{"formula": "Y₂Mg₂Ge₃", "sg": "C2/m", "xc": "DFT-r2SCAN", "400–700 nm absorption cross section per volume of a sphere in water in the small-particle limit [μm²/μm³]": 15, "700–1350 nm absorption cross section per volume of a sphere in water in the small-particle limit [μm²/μm³]": 6.2}
{"formula": "Sr₂Ga₂Si", "sg": "C2/m", "xc": "DFT-r2SCAN", "400–700 nm absorption cross section per volume of a sphere in water in the small-particle limit [μm²/μm³]": 16, "700–1350 nm absorption cross section per volume of a sphere in water in the small-particle limit [μm²/μm³]": 7.0}
{"formula": "La₈Zn₂Ga", "sg": "C2/m", "xc": "DFT-r2SCAN", "400–700 nm absorption cross section per volume of a sphere in water in the small-particle limit [μm²/μm³]": 15, "700–1350 nm absorption cross section per volume of a sphere in water in the small-particle limit [μm²/μm³]": 3.6}
{"formula": "Ag₃In", "sg": "C2/m", "xc": "DFT-r2SCAN", "400–700 nm absorption cross section per volume of a sphere in water in the small-particle limit [μm²/μm³]": 16, "700–1350 nm absorption cross section per volume of a sphere in water in the small-particle limit [μm²/μm³]": 2.5}
{"formula": "TiV₂Mn₃", "sg": "P4/mmm", "xc": "DFT-r2SCAN", "400–700 nm absorption cross section per volume of a sphere in water in the small-particle limit [μm²/μm³]": 11, "700–1350 nm absorption cross section per volume of a sphere in water in the small-particle limit [μm²/μm³]": 5.6}
{"formula": "Mg₂IrCu", "sg": "P4/mmm", "xc": "DFT-r2SCAN", "400–700 nm absorption cross section per volume of a sphere in water in the small-particle limit [μm²/μm³]": 20, "700–1350 nm absorption cross section per volume of a sphere in water in the small-particle limit [μm²/μm³]": 3.6}
{"formula": "NiAuSe₂", "sg": "P6₃/mmc", "xc": "DFT-r2SCAN", "400–700 nm absorption cross section per volume of a sphere in water in the small-particle limit [μm²/μm³]": 16, "700–1350 nm absorption cross section per volume of a sphere in water in the small-particle limit [μm²/μm³]": 8.4}
{"formula": "Fe₃Ge", "sg": "Pmmn", "xc": "DFT-r2SCAN", "400–700 nm absorption cross section per volume of a sphere in water in the small-particle limit [μm²/μm³]": 17, "700–1350 nm absorption cross section per volume of a sphere in water in the small-particle limit [μm²/μm³]": 5.5}
{"formula": "Ca₂Ir₃PtSn₄", "sg": "P4̄m2", "xc": "DFT-r2SCAN", "400–700 nm absorption cross section per volume of a sphere in water in the small-particle limit [μm²/μm³]": 25, "700–1350 nm absorption cross section per volume of a sphere in water in the small-particle limit [μm²/μm³]": 4.9}
{"formula": "LiC12", "sg": "P6/mmm", "xc": "r2SCAN+rVV10", "400–700 nm absorption cross section per volume of a sphere in water in the small-particle limit [μm²/μm³]": 19, "700–1350 nm absorption cross section per volume of a sphere in water in the small-particle limit [μm²/μm³]": 24}
{"formula": "MgSiB", "sg": "R3m", "xc": "DFT-r2SCAN", "400–700 nm absorption cross section per volume of a sphere in water in the small-particle limit [μm²/μm³]": 16, "700–1350 nm absorption cross section per volume of a sphere in water in the small-particle limit [μm²/μm³]": 15}
{"formula": "Zr₃C₂N", "sg": "I4/mmm", "xc": "DFT-r2SCAN", "400–700 nm absorption cross section per volume of a sphere in water in the small-particle limit [μm²/μm³]": 14, "700–1350 nm absorption cross section per volume of a sphere in water in the small-particle limit [μm²/μm³]": 14}
{"formula": "V5Cr4Pd", "sg": "P4/mmm", "xc": "DFT-r2SCAN", "400–700 nm absorption cross section per volume of a sphere in water in the small-particle limit [μm²/μm³]": 7.9, "700–1350 nm absorption cross section per volume of a sphere in water in the small-particle limit [μm²/μm³]": 5.2}
{"formula": "Au4Sn2BiSb", "sg": "I4/mmm", "xc": "DFT-r2SCAN", "400–700 nm absorption cross section per volume of a sphere in water in the small-particle limit [μm²/μm³]": 6.3, "700–1350 nm absorption cross section per volume of a sphere in water in the small-particle limit [μm²/μm³]": 1.8}
{"formula": "Y₄Ni₃Ge", "sg": "Pmm2", "xc": "DFT-r2SCAN", "400–700 nm absorption cross section per volume of a sphere in water in the small-particle limit [μm²/μm³]": 20, "700–1350 nm absorption cross section per volume of a sphere in water in the small-particle limit [μm²/μm³]": 5.1}
{"formula": "Mg₂As", "sg": "I4/mmm", "xc": "DFT-r2SCAN", "400–700 nm absorption cross section per volume of a sphere in water in the small-particle limit [μm²/μm³]": 8.6, "700–1350 nm absorption cross section per volume of a sphere in water in the small-particle limit [μm²/μm³]": 1.1}
{"formula": "La3O4Te", "sg": "P4/mmm", "xc": "DFT-r2SCAN", "400–700 nm absorption cross section per volume of a sphere in water in the small-particle limit [μm²/μm³]": 3.0, "700–1350 nm absorption cross section per volume of a sphere in water in the small-particle limit [μm²/μm³]": 26}
{"formula": "YSc₃Ru₂", "sg": "P4/mmm", "xc": "DFT-r2SCAN", "400–700 nm absorption cross section per volume of a sphere in water in the small-particle limit [μm²/μm³]": 18, "700–1350 nm absorption cross section per volume of a sphere in water in the small-particle limit [μm²/μm³]": 6.0}
{"formula": "Sr₂PdAuGa₄", "sg": "Amm2", "xc": "DFT-r2SCAN", "400–700 nm absorption cross section per volume of a sphere in water in the small-particle limit [μm²/μm³]": 22, "700–1350 nm absorption cross section per volume of a sphere in water in the small-particle limit [μm²/μm³]": 5.7}
{"formula": "ThPd5Cu2", "sg": "I4/mmm", "xc": "DFT-r2SCAN", "400–700 nm absorption cross section per volume of a sphere in water in the small-particle limit [μm²/μm³]": 14, "700–1350 nm absorption cross section per volume of a sphere in water in the small-particle limit [μm²/μm³]": 3.2}
{"formula": "Ca₂Rh₅SiB₂", "sg": "P4/mbm", "xc": "DFT-r2SCAN", "400–700 nm absorption cross section per volume of a sphere in water in the small-particle limit [μm²/μm³]": 15, "700–1350 nm absorption cross section per volume of a sphere in water in the small-particle limit [μm²/μm³]": 7.5}
{"formula": "MgGa₂", "sg": "P6/mmm", "xc": "DFT-r2SCAN", "400–700 nm absorption cross section per volume of a sphere in water in the small-particle limit [μm²/μm³]": 5.8, "700–1350 nm absorption cross section per volume of a sphere in water in the small-particle limit [μm²/μm³]": 1.1}
{"formula": "SrPdSn", "sg": "P6̄2m", "xc": "DFT-r2SCAN", "400–700 nm absorption cross section per volume of a sphere in water in the small-particle limit [μm²/μm³]": 22, "700–1350 nm absorption cross section per volume of a sphere in water in the small-particle limit [μm²/μm³]": 6.8}
{"formula": "YIr₂Si₂", "sg": "I4/mmm", "xc": "DFT-r2SCAN", "400–700 nm absorption cross section per volume of a sphere in water in the small-particle limit [μm²/μm³]": 18, "700–1350 nm absorption cross section per volume of a sphere in water in the small-particle limit [μm²/μm³]": 5.3}
{"formula": "La₆P₅Te", "sg": "C2/m", "xc": "r2SCAN+rVV10", "400–700 nm absorption cross section per volume of a sphere in water in the small-particle limit [μm²/μm³]": 9.6, "700–1350 nm absorption cross section per volume of a sphere in water in the small-particle limit [μm²/μm³]": 2.1}
{"formula": "AuSn₄Te₅", "sg": "I4/mmm", "xc": "r2SCAN+rVV10", "400–700 nm absorption cross section per volume of a sphere in water in the small-particle limit [μm²/μm³]": 9.6, "700–1350 nm absorption cross section per volume of a sphere in water in the small-particle limit [μm²/μm³]": 2.0}
{"formula": "FeNp₂N₃", "sg": "Immm", "xc": "DFT-r2SCAN", "400–700 nm absorption cross section per volume of a sphere in water in the small-particle limit [μm²/μm³]": 18, "700–1350 nm absorption cross section per volume of a sphere in water in the small-particle limit [μm²/μm³]": 8.1}
{"formula": "YNi2CuGa4", "sg": "R-3m", "xc": "DFT-r2SCAN", "400–700 nm absorption cross section per volume of a sphere in water in the small-particle limit [μm²/μm³]": 18, "700–1350 nm absorption cross section per volume of a sphere in water in the small-particle limit [μm²/μm³]": 6.7}
{"formula": "ZnGa₃", "sg": "P4/mmm", "xc": "DFT-r2SCAN", "400–700 nm absorption cross section per volume of a sphere in water in the small-particle limit [μm²/μm³]": 3.2, "700–1350 nm absorption cross section per volume of a sphere in water in the small-particle limit [μm²/μm³]": 0.71}
{"formula": "Mg₂Pt", "sg": "Pnma", "xc": "DFT-r2SCAN", "400–700 nm absorption cross section per volume of a sphere in water in the small-particle limit [μm²/μm³]": 22, "700–1350 nm absorption cross section per volume of a sphere in water in the small-particle limit [μm²/μm³]": 3.8}
{"formula": "SrMg₈Al₄", "sg": "I4/mmm", "xc": "DFT-r2SCAN", "400–700 nm absorption cross section per volume of a sphere in water in the small-particle limit [μm²/μm³]": 8.7, "700–1350 nm absorption cross section per volume of a sphere in water in the small-particle limit [μm²/μm³]": 2.3}
{"formula": "Pt₂GaSi", "sg": "Pmmn", "xc": "DFT-r2SCAN", "400–700 nm absorption cross section per volume of a sphere in water in the small-particle limit [μm²/μm³]": 15, "700–1350 nm absorption cross section per volume of a sphere in water in the small-particle limit [μm²/μm³]": 9.3}